| Crystal | Symmetry | Theory | Mean N-site bond distance (CN = 4) [Å] |
|---|---|---|---|
| Al3In2NAs4 | Cm | r2SCAN | 2.171 |